Computed values

formula & symmetry & method & volume [Å³ per atom] \\
\hline
NpMn$_{2}$Na$_{3}$Se$_{6}$ & C2/m, monoclinic & r2SCAN meta-GGA & 23.4 \\